Calculated properties

| Compound | System | Method | Remark | Quadrupole coupling C_Q of ¹⁷O [MHz] | Field-gradient asymmetry η |
|---|---|---|---|---|---|
| amorphous InGaZnO4 | O atom (bonded to 1 In and 2 Ga at 1.83 to 2.13 Å), defect-free, quenched sample 7 | r²SCAN | such values missed their lab check; a learned potential made the glass | 5.18 | 0.52 |